Computed values

hexagonal Pd3W3SiGe2 (space group P-6, no. 174); PBEsol; V/N 14.8 Å^3/atom
BiInAsSb (space group R3m); PET-OMat-S (machine-learned potential); V/N 28.4 Å^3/atom